DFT results

formula, space group, functional, surface energy of the most stable facet and termination [J m⁻²], work function of the most stable termination of the lowest-energy surface [eV]
Sr2LaW2N6, I4/mmm, r2SCAN meta-GGA, 0.62, 1.37